DFT results

HSE06 hybrid DFT gives Ti on Ge's site in α-quartz GeO2 in P3121 (charge +1, spin 1/2, about C1 symmetry, nucleus: Ge with 4 O at 1.73 to 1.76 Å, 4.36 Å from the atom with the most spin) (remark: a lower, rearranged state exists) a ⁷³Ge quadrupolar coupling constant of -17.2 MHz, a nuclear quadrupole coupling asymmetry η of 0.36 and a ∫(ρ↑ − ρ↓) dV over the atom's Voronoi cell of 0.000 electrons.